First-principles data

Q: What does r2SCAN with HSE06 band edges give for a vacancy on the Se sublattice (VSe) in tetragonal Cu<sub>2</sub>BeSiSe<sub>4</sub> (I-42m) (in the growth that favours it most)?
A: The E<sub>form</sub> (E<sub>F</sub> at midgap) is 2.03 eV.